Within HSE, Nb on Hf's site next to Si on Hf's site in monoclinic HfO2 [P21/c] (remark: some electrons of Si_Hf(-2) may be the host's own) is found to have a complex binding energy for n-type limit, E$_{F}$ = E$_{c}$ (positive = bound) of -0.23 eV.
A carbon atom occupying an oxygen lattice site paired with a carbon atom occupying an oxygen lattice site in alpha-alumina [R$\bar{3}$c] was studied in r²SCAN (remark: a level of C_O–C_O may be missing), where its complex binding energy for (C$_\text{O}$–C$_\text{O}$)$^{••}$ from C$_\text{O}^{×}$ + C$_\text{O}^{••}$ (positive = bound) equals 5.81 eV, its complex binding energy for (C$_\text{O}$–C$_\text{O}$)$^{•}$ from C$_\text{O}^{×}$ + C$_\text{O}^{•}$ (positive = bound) equals 4.89 eV, its complex binding energy for (C$_\text{O}$–C$_\text{O}$)$^{×}$ from C$_\text{O}^{×}$ + C$_\text{O}^{×}$ (positive = bound) equals 3.48 eV, its complex binding energy for (C$_\text{O}$–C$_\text{O}$)′ from C$_\text{O}$′ + C$_\text{O}^{×}$ (positive = bound) equals 2.45 eV and its complex binding energy for (C$_\text{O}$–C$_\text{O}$)′′ from C$_\text{O}$′ + C$_\text{O}$′ (positive = bound) equals 0.91 eV.
Within r²SCAN, a boron atom occupying a gallium lattice site paired with an arsenic atom occupying a nitrogen lattice site in wurtzite gallium nitride is found to have a complex binding energy for (As$_\text{N}$–B$_\text{Ga}$)$^{••}$ from As$_\text{N}^{•}$ + B$_\text{Ga}^{•}$ (positive = bound) of 1.27 eV, a complex binding energy for (As$_\text{N}$–B$_\text{Ga}$)$^{•}$ from As$_\text{N}^{•}$ + B$_\text{Ga}^{×}$ (positive = bound) of 1.07 eV and a complex binding energy for (As$_\text{N}$–B$_\text{Ga}$)$^{×}$ from As$_\text{N}^{×}$ + B$_\text{Ga}^{×}$ (positive = bound) of 0.91 eV.
Within HSE, N on O's site next to interstitial H in monoclinic ZrO2 [P21/c] is found to have a complex binding energy for E$_{F}$ = E$_{v}$ + E$_{g}$/2 (positive = bound) of 0.78 eV, a complex binding energy for n-type limit, E$_{F}$ = E$_{c}$ (positive = bound) of -0.16 eV and a complex binding energy for neutral pair from neutral constituents (positive = bound) of 4.27 eV.
Within PBE0, Sc on Hf's site next to W on Hf's site in HfZrO4 [Pc] (an ordered alloy) (remark: some electrons of Sc_Hf–W_Hf(-4) may be the host's own; some electrons of W_Hf(-3) may be the host's own) is found to have a complex binding energy for (Sc$_\text{Hf}$–W$_\text{Hf}$)′′′′ from Sc$_\text{Hf}$′ + W$_\text{Hf}$′′′ (positive = bound) of -0.29 eV.
Within HSE, a magnesium atom occupying a silicon lattice site paired with a hafnium atom occupying a silicon lattice site in low quartz (silica) is found to have a complex binding energy for E$_{F}$ = E$_{v}$ + E$_{g}$/2 (positive = bound) of -0.05 eV and a complex binding energy for n-type limit, E$_{F}$ = E$_{c}$ (positive = bound) of -0.05 eV.
Within HSE, a silicon vacancy defect paired with a phosphorus atom occupying a silicon lattice site in 4H-silicon carbide (remark: P_Si–v_Si(+1) can rearrange into a lower defect; P_Si–v_Si can rearrange into a lower defect; v_Si can rearrange into a lower defect) is found to have a complex binding energy for p-type limit, E$_{F}$ = E$_{v}$ (positive = bound) of 0.11 eV.
A tungsten atom occupying an indium lattice site paired with a silicon atom occupying an indium lattice site in cubic indium oxide was studied in HSE, where its complex binding energy for (Si$_\text{In}$–W$_\text{In}$)$^{••••}$ from Si$_\text{In}^{•}$ + W$_\text{In}^{•••}$ (positive = bound) equals -0.05 eV.
Au on Si's site next to Ge on Si's site in diamond cubic Si [Fd-3m] was studied in HSE, where its complex binding energy for (Au$_\text{Si}$–Ge$_\text{Si}$)$^{•}$ from Au$_\text{Si}^{•}$ + Ge$_\text{Si}^{×}$ (positive = bound) equals 0.04 eV, its complex binding energy for (Au$_\text{Si}$–Ge$_\text{Si}$)$^{×}$ from Au$_\text{Si}^{×}$ + Ge$_\text{Si}^{×}$ (positive = bound) equals -0.02 eV and its complex binding energy for (Au$_\text{Si}$–Ge$_\text{Si}$)′ from Au$_\text{Si}$′ + Ge$_\text{Si}^{×}$ (positive = bound) equals -0.06 eV.
Within PBE0, Si on Ga's site next to Ti on Ga's site in β-Ga2O3 [C2/m] is found to have a complex binding energy for (Si$_\text{Ga}$–Ti$_\text{Ga}$)$^{••}$ from Si$_\text{Ga}^{•}$ + Ti$_\text{Ga}^{•}$ (positive = bound) of -0.27 eV and a complex binding energy for (Si$_\text{Ga}$–Ti$_\text{Ga}$)$^{•}$ from Si$_\text{Ga}^{•}$ + Ti$_\text{Ga}^{×}$ (positive = bound) of 0.02 eV.
A beryllium atom occupying a gallium lattice site paired with an arsenic antisite on the gallium site in zinc-blende gallium arsenide was studied in HSE, where its complex binding energy for p-type limit, E$_{F}$ = E$_{v}$ (positive = bound) equals 0.57 eV, its complex binding energy for E$_{F}$ = E$_{v}$ + E$_{g}$/2 (positive = bound) equals 0.38 eV, its complex binding energy for n-type limit, E$_{F}$ = E$_{c}$ (positive = bound) equals 0.07 eV and its complex binding energy for neutral pair from neutral constituents (positive = bound) equals 1.17 eV.
Within HSE, an interstitial oxygen atom paired with a phosphorus atom occupying a silicon lattice site in beta-silicon nitride is found to have a complex binding energy for (P$_\text{Si}$–O$_\text{i}$)$^{•}$ from P$_\text{Si}^{•}$ + O$_\text{i}^{×}$ (positive = bound) of -0.05 eV and a complex binding energy for (P$_\text{Si}$–O$_\text{i}$)$^{×}$ from P$_\text{Si}^{•}$ + O$_\text{i}$′ (positive = bound) of 1.13 eV.
Within r²SCAN, an interstitial hydrogen atom paired with a germanium vacancy defect in α-quartz germanium dioxide [P3$_{1}$21] (remark: v_Ge–H_i can rearrange into a lower defect; v_Ge can rearrange into a lower defect) is found to have a complex binding energy for (Vac$_\text{Ge}$–H$_\text{i}$)$^{×}$ from Vac$_\text{Ge}$′ + H$_\text{i}^{•}$ (positive = bound) of 2.86 eV and a complex binding energy for (Vac$_\text{Ge}$–H$_\text{i}$)′ from Vac$_\text{Ge}$′′ + H$_\text{i}^{•}$ (positive = bound) of 3.15 eV.
A nitrogen vacancy defect paired with a zinc atom occupying an aluminum lattice site in wurtzite aluminum nitride [P6$_{3}$mc] was studied in HSE, where its complex binding energy for (Zn$_\text{Al}$–Vac$_\text{N}$)$^{••}$ from Zn$_\text{Al}^{×}$ + Vac$_\text{N}^{••}$ (positive = bound) equals 2.52 eV, its complex binding energy for (Zn$_\text{Al}$–Vac$_\text{N}$)$^{•}$ from Zn$_\text{Al}$′ + Vac$_\text{N}^{••}$ (positive = bound) equals 2.04 eV, its complex binding energy for (Zn$_\text{Al}$–Vac$_\text{N}$)$^{×}$ from Zn$_\text{Al}$′ + Vac$_\text{N}^{•}$ (positive = bound) equals 1.50 eV, its complex binding energy for (Zn$_\text{Al}$–Vac$_\text{N}$)′ from Zn$_\text{Al}$′ + Vac$_\text{N}^{×}$ (positive = bound) equals 0.86 eV and its complex binding energy for (Zn$_\text{Al}$–Vac$_\text{N}$)′′ from Zn$_\text{Al}$′ + Vac$_\text{N}$′ (positive = bound) equals 0.19 eV.
A germanium atom occupying a lanthanum lattice site paired with a fluorine atom occupying an oxygen lattice site in hexagonal lanthanum oxide [P$\bar{3}$m1] was studied in HSE, where its complex binding energy for (F$_\text{O}$–Ge$_\text{La}$)$^{••}$ from F$_\text{O}^{•}$ + Ge$_\text{La}^{•}$ (positive = bound) equals 0.25 eV, its complex binding energy for (F$_\text{O}$–Ge$_\text{La}$)$^{×}$ from F$_\text{O}^{•}$ + Ge$_\text{La}$′ (positive = bound) equals 0.38 eV and its complex binding energy for (F$_\text{O}$–Ge$_\text{La}$)′′′′ from F$_\text{O}$′ + Ge$_\text{La}$′′′ (positive = bound) equals 1.70 eV.